DFT results

At the DFT (r2SCAN) level, a substitutional Se dopant in silicon (charge-neutral) (remark: rough, as its electronic state depends on the k-points) shows a dNN(Se–Si) of 2.51 Å and a distance from Se to each of its 2nd to 4th closest Si neighbours of 2.56 Å.